DFT results

(001) superlattice composed of the perovskites BaTiO₃ and BaZrO₃, 1/1 cation-layer sequence, fully relaxed, Pmc2₁ symmetry, pseudocubic axes ordered a ≤ b by DFT-LDA (remark: not checked against measurements) → average a-axis polar displacement of titanium atoms 0.153 Å, mean Ti polar displacement along the b axis 0.153 Å, c component of the average Ti polar displacement 0.000 Å
Ruddlesden-Popper Sr4Ti3O10 with 1 La for Sr and 1 Sc for Ti in 2 formula units, lowest arrangement found, stress-free, space group P1, the ideal Ruddlesden-Popper cell's axes a ≤ b by DFT-LDA (remark: not checked against measurements; the Ruddlesden-Popper cell can't hold tilts that may lower it; includes local shifts around the defects) → average a-axis polar displacement of titanium atoms 0.004 Å, mean Ti polar displacement along the b axis 0.015 Å, c component of the average Ti polar displacement 0.025 Å
Gd/Ta co-substituted anatase TiO₂ with 1 Gd and 1 Ta on the Ti sublattice per 16 f.u., most favorable arrangement found, P1 symmetry, no external stress, a ≤ b in the ideal anatase frame by DFT-LDA (remark: not checked against measurements; includes local shifts around the defects) → average a-axis polar displacement of titanium atoms 0.004 Å, mean Ti polar displacement along the b axis 0.017 Å, c component of the average Ti polar displacement 0.003 Å
rutile TiO2 with 1 In for Ti and 1 interstitial Li in 16 formula units, lowest arrangement found, stress-free, space group P1, the ideal rutile cell's axes a ≤ b by DFT (PBEsol) (remark: not checked against measurements; the rutile cell can't hold a distortion that may lower it; undoped rutile TiO2 comes out much too soft; includes local shifts around the defects) → average a-axis polar displacement of titanium atoms 0.014 Å, mean Ti polar displacement along the b axis 0.031 Å, c component of the average Ti polar displacement 0.022 Å, ionic polarization calculated from formal charges 6.9 μC/cm2